RuAl in Pm-3m, randomly placed Ru atoms on Al sites, 2.8 per 100 lattice sites, or 6% of the Al sites, atoms at rest, averaged over directions by r2SCAN + Kubo-Greenwood on PBEsol geometries (remark: not checked against measurements; run without spin, though such a defect may be magnetic) -> residual electrical resistivity 24.8 uOhm cm, specific residual resistivity of the defects ρ$_0$/c 8.8 μΩ cm per % of sites
molybdenum in No. 229, random distribution of P on the Mo sublattice, 6.0 defects per 100 lattice sites, static lattice, directionally averaged by LDA + Kubo-Greenwood on PBEsol geometries (remark: not checked against measurements) -> residual electrical resistivity 43.8 uOhm cm, specific residual resistivity of the defects ρ$_0$/c 7.3 μΩ cm per % of sites
OsAl in No. 221, random distribution of Os on the Al sublattice, 6.1 defects per 100 lattice sites, i.e. 12% of the Al sublattice, static lattice, directionally averaged by PBEsol + Kubo-Greenwood (remark: not checked against measurements; run without spin, though such a defect may be magnetic; spin-orbit coupling, which is left out, would probably raise it) -> residual electrical resistivity 50.4 uOhm cm, specific residual resistivity of the defects ρ$_0$/c 8.2 μΩ cm per % of sites
Ni3Si in Pm-3m, randomly placed Si atoms on Ni sites, 5.8 per 100 lattice sites, or 8% of the Ni sites, atoms at rest, averaged over directions by r2SCAN + Kubo-Greenwood on PBEsol geometries (remark: not checked against measurements; unreliable and perhaps mostly an artifact, as the method gives even the perfect crystal a sizable resistivity; the host has few or slow carriers, so it may be off severalfold) -> residual electrical resistivity 89.4 uOhm cm, specific residual resistivity of the defects ρ$_0$/c 15 μΩ cm per % of sites
ruthenium metal in No. 194, carbon atoms inserted at random interstitial positions, 6.2 defects per 100 lattice sites, static lattice, directionally averaged by PBEsol + Kubo-Greenwood (remark: not checked against measurements) -> residual electrical resistivity 22.7 uOhm cm, specific residual resistivity of the defects ρ$_0$/c 3.6 μΩ cm per % of sites
Al$_2$Sc in No. 227, random distribution of scandium vacancies, 5.9 defects per 100 lattice sites, i.e. 18% of the Sc sublattice, static lattice, directionally averaged by r2SCAN + Kubo-Greenwood on PBEsol geometries (remark: not checked against measurements) -> residual electrical resistivity 91.8 uOhm cm, specific residual resistivity of the defects ρ$_0$/c 16 μΩ cm per % of sites
amorphous-phase Ir$_{80}$Si$_{20}$, quenched from the liquid, stationary atoms by r2SCAN + Kubo-Greenwood on PBEsol geometries (remark: this method missed its lab check on glasses; a learned potential made the glass) -> ρ$_0$ 130 uOhm cm
trimolybdenum silicide in No. 223, random distribution of silicon vacancies, 6.2 defects per 100 lattice sites, i.e. 25% of the Si sublattice, static lattice, directionally averaged by r2SCAN + Kubo-Greenwood on PBEsol geometries (remark: not checked against measurements; the extrapolation to zero broadening is over 20% unsure) -> residual electrical resistivity 45.4 uOhm cm, specific residual resistivity of the defects ρ$_0$/c 7.3 μΩ cm per % of sites
cobalt disilicide in No. 225, random distribution of Si on the Co sublattice, 12.1 defects per 100 lattice sites, i.e. 36% of the Co sublattice, static lattice, directionally averaged by r2SCAN + Kubo-Greenwood on PBEsol geometries (remark: not checked against measurements; a cell changed shape, which a film might not allow) -> residual electrical resistivity 144 uOhm cm, specific residual resistivity of the defects ρ$_0$/c 12 μΩ cm per % of sites
palladium silicide in No. 189, random distribution of silicon vacancies, 12.2 defects per 100 lattice sites, i.e. 37% of the Si sublattice, static lattice, directionally averaged by r2SCAN + Kubo-Greenwood on PBEsol geometries (remark: not checked against measurements; part may come from the host's own distortion; the lattice partly rebuilt itself on relaxing; a cell changed shape, which a film might not allow) -> residual electrical resistivity 91.2 uOhm cm, specific residual resistivity of the defects ρ$_0$/c 7.5 μΩ cm per % of sites
Al3Zr in I4/mmm, antisite disorder, D023 structure, long-range order parameter 0.90, where 1 is ordered and 0 random, atoms at rest, averaged over directions by r2SCAN + Kubo-Greenwood on PBEsol geometries (remark: not checked against measurements) -> residual electrical resistivity 119 uOhm cm
titanium disilicide in No. 63, random distribution of titanium vacancies, 3.0 defects per 100 lattice sites, i.e. 9% of the Ti sublattice, static lattice, directionally averaged by PBEsol + Kubo-Greenwood (remark: not checked against measurements) -> residual electrical resistivity 148 uOhm cm, specific residual resistivity of the defects ρ$_0$/c 49 μΩ cm per % of sites
nickel monosilicide in No. 62, carbon atoms inserted at random interstitial positions, 3.1 defects/100 lattice sites, MLIP-chosen starting site, stationary atoms, direction-averaged by PBEsol + Kubo-Greenwood (remark: not checked against measurements; the interstitials may not be on their most stable site; another site could change it twofold or more; many defects may have changed form on relaxing) -> residual electrical resistivity 80.2 uOhm cm, specific residual resistivity of the defects ρ$_0$/c 26 μΩ cm per % of sites
tantalum monocarbide in No. 225, random distribution of N on the C sublattice, 5.8 defects per 100 lattice sites, i.e. 12% of the C sublattice, static lattice, directionally averaged by r2SCAN + Kubo-Greenwood on PBEsol geometries (remark: not checked against measurements) -> residual electrical resistivity 13.2 uOhm cm, specific residual resistivity of the defects ρ$_0$/c 2.3 μΩ cm per % of sites
titanium mononitride in No. 225, random distribution of H on the N sublattice, 2.9 defects per 100 lattice sites, i.e. 6% of the N sublattice, static lattice, directionally averaged by PBEsol + Kubo-Greenwood (remark: not checked against measurements) -> residual electrical resistivity 39.5 uOhm cm, specific residual resistivity of the defects ρ$_0$/c 14 μΩ cm per % of sites
amorphous-phase Ir$_{80}$C$_{20}$, quenched from the liquid, stationary atoms by LDA + Kubo-Greenwood on PBEsol geometries (remark: the same calculation in r2SCAN missed its lab check on glasses; some light atoms bonded to each other; not fully relaxed; a learned potential made the glass) -> ρ$_0$ 114 uOhm cm
rhodium aluminide in No. 221, carbon atoms inserted at random interstitial positions, 11.8 defects per 100 lattice sites, static lattice, directionally averaged by PBEsol + Kubo-Greenwood (remark: not checked against measurements; a cell changed shape, which a film might not allow; not fully relaxed) -> residual electrical resistivity 137 uOhm cm, specific residual resistivity of the defects ρ$_0$/c 12 μΩ cm per % of sites
pentamolybdenum trisilicide in No. 140, random distribution of silicon vacancies, 6.2 defects per 100 lattice sites, i.e. 17% of the Si sublattice, static lattice, directionally averaged by LDA + Kubo-Greenwood on PBEsol geometries (remark: not checked against measurements; may be somewhat high, as the method gives the perfect crystal a resistivity too) -> residual electrical resistivity 91.0 uOhm cm, specific residual resistivity of the defects ρ$_0$/c 15 μΩ cm per % of sites
W2N in I41/amd, randomly placed Al atoms on W sites, 12.0 per 100 lattice sites, or 18% of the W sites, atoms at rest, averaged over directions by LDA + Kubo-Greenwood on PBEsol geometries (remark: not checked against measurements) -> residual electrical resistivity 133 uOhm cm, specific residual resistivity of the defects ρ$_0$/c 11 μΩ cm per % of sites
IrSi in Pnma, randomly placed Si vacancies, 3.0 per 100 lattice sites, or 6% of the Si sites, atoms at rest, averaged over directions by r2SCAN + Kubo-Greenwood on PBEsol geometries (remark: not checked against measurements; over 15% unsure, as the sampled cells differ; part may come from the host's own distortion; a cell changed shape, which a film might not allow) -> residual electrical resistivity 200 uOhm cm, specific residual resistivity of the defects ρ$_0$/c 67 μΩ cm per % of sites
Mo2N in I41/amd, randomly placed Mo vacancies, 12.0 per 100 lattice sites, or 18% of the Mo sites, atoms at rest, averaged over directions by PBEsol + Kubo-Greenwood (remark: not checked against measurements; the perfect host distorts too; even the perfect host changes shape in PBEsol, so it may not keep this structure) -> residual electrical resistivity 171 uOhm cm, specific residual resistivity of the defects ρ$_0$/c 14 μΩ cm per % of sites
hafnium mononitride in No. 225, random distribution of Si on the Hf sublattice, 5.8 defects per 100 lattice sites, i.e. 12% of the Hf sublattice, static lattice, directionally averaged by PBEsol + Kubo-Greenwood (remark: not checked against measurements) -> residual electrical resistivity 56.7 uOhm cm, specific residual resistivity of the defects ρ$_0$/c 9.8 μΩ cm per % of sites
Al$_5$Mo in No. 167, random distribution of Al on the Mo sublattice, 6.2 defects per 100 lattice sites, i.e. 38% of the Mo sublattice, static lattice, directionally averaged by r2SCAN + Kubo-Greenwood on PBEsol geometries (remark: not checked against measurements) -> residual electrical resistivity 103 uOhm cm, specific residual resistivity of the defects ρ$_0$/c 16 μΩ cm per % of sites
copper in No. 225, nitrogen atoms inserted at random interstitial positions, 5.8 defects per 100 lattice sites, static lattice, directionally averaged by LDA + Kubo-Greenwood on PBEsol geometries (remark: not checked against measurements) -> residual electrical resistivity 60.2 uOhm cm, specific residual resistivity of the defects ρ$_0$/c 10 μΩ cm per % of sites